DFT results

Crystal; Space group; Theory; Calculated band gap [eV]
CaTiO2F2; R3m, #160; revPBE; 2.5